Computed values

* bare Ru(0001) versus amorphous TiO2 with 4.1 OH per nm², initial uptake of tricarbonyl(trimethylenemethane)ruthenium after the inhibitor 3-hexyne (100 Pa; a layer with a one-molecule gap in each cell wherever it stays), precursor at 10 Pa: transition-state theory on rev-vdW-DF2//r2SCAN+rVV10 (no better than guessing on published processes) (remark: this method missed its lab check on sticking probabilities; first steps on ideal surfaces, not a film's selectivity; one patch of a glass that a learned potential made; this approach missed its lab check on selectivity; uptake on Ru(0001) is rough; uptake on TiO2 is rough) log10 of the uptake rate on Ru(0001) over that on TiO2 (150 °C) -5.8, log10 of the uptake rate on Ru(0001) over that on TiO2 (250 °C) -4.2